First-principles data

r2SCAN gives MgTiSb2O8 (space group Cmmm) a modulus of rigidity (G) of 108 GPa and an elastic modulus of 274 GPa.
r2SCAN gives the (111) surface plane of Rb2Si4O9 (space group P-1) a surface energy γ of 0.52 J m-2.
Boltzmann equation in r2SCAN+U predicts that Na5NiO4 (space group Pbca) (temperature: 300) has a mean phonon Γ/ω at room temperature (r2SCAN+U BTE) of 4.80 % and a wave-like tunneling fraction of the lattice thermal conductivity at room temperature from the Boltzmann transport equation with r2SCAN+U of 43.00 %.
r2SCAN gives BaSbO3 (space group Fm-3m) a crystallographic density Dx of 6.68 g/cm³, a formation energy ΔEcp relative to the most competing phases of 70 meV atom⁻¹ and a cohesive energy of the solid of 4.82 eV atom⁻¹.